crystal; case; method; remark; IR intensity per cell with the field normal to the surface [km/mol]
bare Mo(110); band of the wag of NH2 bonded to two Mo (one mode per cell) at the reacting site before the step NH2* → NH* + H* (earlier: NH2 is adsorbed alone), 1.1 nm² cell; rev-vdW-DF2; not checked against measurements; 0.0
(0001) surface of β-Si3N4 bearing 6.0 NH2 and 6.0 NH per square nanometer; "band of the Si-N stretch of NH2 bonded to Hf and Si (the lower in wavenumber of 2 such; 2 modes per cell) at the reacting site before the step N-HfCl2(NH2)* + NH3 → N-HfCl(NH2)2* + HCl (earlier: HfCl4 binds at N-H and loses Cl as HCl, then NH3 replaces the grafted group's Cl with NH2, releasing HCl), cell area 1.5 nm²"; DFT (PBEsol); "not checked against measurements; less sure, as it couples to atoms that were held"; 1.3
Q³ α-cristobalite SiO2(101) surface (4.9 SiOH nm⁻²); "band of the C-O stretch of CO bonded to Ru (the lower in wavenumber of 2 such; one mode per cell) at the reacting site after the step O-H* + RuCpEt(CO)2 → O-Ru(C5H5)(CO)2* + C2H6, cell area 1.6 nm²"; rev-vdW-DF2; "not checked against measurements; the product may have lower forms"; 56
bare Ru(0001); "band of the C-H stretch of CH3 bonded to Ru and Si (the lower in wavenumber of 2 such; 2 modes per cell) at the reacting site after the step SiHMe3 → SiMe3* + H*, 1.0 nm² cell"; DFT (PBEsol); "not checked against measurements; the product may have lower forms"; 0.1
bare Ge(100), with buckled dimers (p(2×2)); "band of the rock of CH3 bonded to N (the 2nd highest in wavenumber of 3 such; 4 modes per cell) at the reacting site after the step Hf(NMe2)4 → Hf(NMe2)3* + NMe2*, 1.3 nm² cell"; r2SCAN+rVV10; "not checked against measurements; the product may have lower forms"; 6.9
H-passivated Si(100)-2×1 surface made up of H–Si–Si–H dimers; "band of the twist of CH2 bonded to two C (mixed with the rock of CH3 bonded to C; one mode per cell) at the reacting site after the step Si-H* + Ru(EtCp)(dmpd) → Si-Ru(EtCp)* + Hdmpd (dmpd = 2,4-dimethylpentadienyl), cell area 1.2 nm²"; rev-vdW-DF2; "not checked against measurements; the product may have lower forms"; 2.1
bare Rh(111) surface; "band of the C-H stretch of CH3 bonded to two Rh (the lower in wavenumber of 2 such; one mode per cell) at the reacting site after the step AlMe3 → AlMe2* + Me*, cell area 1.0 nm²"; rev-vdW-DF2; "not checked against measurements; the product may have lower forms"; 1.0
hydroxylated alpha-Al2O3 (0001) carrying 15.3 × 10¹⁴ bridging OH/cm²; "band of the skeletal bend at C bonded to three C and Ru (the lower in wavenumber of 2 such; one mode per cell) at the reacting site after the step Ru(dmbd)(CO)3 → Ru(dmbd)(CO)2* + CO (dmbd = 2,3-dimethylbutadiene), cell area 1.4 nm²"; r2SCAN+rVV10; "not checked against measurements; the product may have lower forms"; 2.0
bare Ir(111) surface; "band of the bend of CH bonded to two C and Ir (mixed with the bend of CH bonded to two C and Pt; C-C stretch of CH bonded to two C and Pt; the highest in wavenumber of 6 such; one mode per cell) at the reacting site after the step Pt(MeCp)Me3 → Pt(MeCp)Me2* + Me*, cell area 1.0 nm²"; r2SCAN+rVV10; "not checked against measurements; other bonds also changed, which the equation doesn't show; the product may have lower forms"; 1.3
pristine m-HfO2(-111) surface; "band of the rock of CH3 bonded to N (mixed with the antisymmetric N-C stretch of CH3 bonded to N; the lower in wavenumber of 2 such; 3 modes per cell) at the reacting site after the step SiMe3(NMe2) → SiMe3* + NMe2*, cell area 1.3 nm²"; r2SCAN+rVV10; "not checked against measurements; the product may have lower forms"; 3.4
bare amorphous InGaZnO4; band of the symmetric Zn-C stretch of CH3 bonded to two Zn (one mode per cell) at the reacting site after the step AlMe2* → AlMe* + Me* (earlier: AlMe3 monomer dissociates at its bond to Me), 1.2 nm² cell; r2SCAN+rVV10; "not checked against measurements; one small patch, and a learned potential made the glass; the product may have lower forms"; 5.5
bare Cu(100) surface; band of the antisymmetric C-H stretch of CH3 bonded to N (2 modes per cell) at the reacting site after the step SiMe3(NMe2) → SiMe3* + NMe2*, cell area 1.0 nm²; rev-vdW-DF2; "not checked against measurements; the product may have lower forms"; 0.6